Simulation summary

ensemble Monte Carlo (on r2SCAN's valleys corrected by HSE06) predicts that InGaS$_{2}$ (#160) (bands: hse06, direction: fastest, kelvin: 300, field: 100, length: 50) has a mean velocity of electrons over their first 50 nm at 100 kV/cm of 1.44 10⁷ cm/s and an electron mobility along the field by Monte Carlo of 370 cm²/(V s).
r2SCAN+rVV10 gives CoMoTe$_{4}$ (#160) a density of 7.58 g/cm³, an energy above competing phases of 41 meV/atom, a cohesive energy of 3.71 eV/atom and a states at Fermi level of 0.26 per eV per atom.